Calculated properties

## Hf3 S2 Se6 Ti1 [P3m1]
MACE-MPA-0+D3(BJ) (machine-learned potential) results
elastic tensor component C44: 10.33 GPa
ν_VRH: 0.204

## Co1 Fe14 Ga1 [Cmmm]
PBEsol+DMFT results
calculated band gap: 0.00 eV

## Al2GeS [I-42d], at 4 GPa
PBEsol+D3(BJ) results
calculated Eg^dir: 1.393 eV

## In7GaSe4S4 [P3m1], +1.5% biaxial strain in the (0001) plane
rev-vdW-DF2 results
remark: doubtful: the gap is so narrow that the bands may be inverted
conduction-band effective mass: 0.09 m_0

## F6 Mn1 Ti1 [Fm-3m], ε_biax = -0.5% in the (111) plane
r²SCAN results
remark: doubtful
conduction-band effective mass: 3.44 m_0

## In4S2Se3Te [Pm], at 3 GPa
r²SCAN+D3(BJ) results
remark: doubtful: the gap is so narrow that the bands may be crossed or inverted
calculated band gap: 0.11 eV

## Ge1 Ti2 [I4/mcm]
HSEsol results
calculated band gap: 0.00 eV

## Ni1 Pd1 Zn10 [Imm2], +1.5% strain applied along the [010] axis
HSE06 results
density of electronic states g(E) within roughly 0.4 eV on either side of the Fermi level: 0.241 states/eV per atom
total energy per atom referenced to zero strain: 1.228 meV per atom
uniaxial stress (tension positive): 1.879 GPa

## C1 Mo1 N1 Ta1 [P3m1], ε_biax = -0.5% in the (0001) plane
SevenNet-0 (machine-learned potential) results
V/N: 10.8 Å³/atom

## Cu1 In2 P1 Se2 [I-4m2]
LDA results
formation energy from the elements: -0.35 eV per atom

## Hf3 Pt1 S8 [P-3m1]
r²SCAN+D3(BJ) results
calculated Eg^dir: 1.689 eV

## Ba1 Pt1 S6 Te1 [P312]
r²SCAN results
bulk elastic modulus: 49 GPa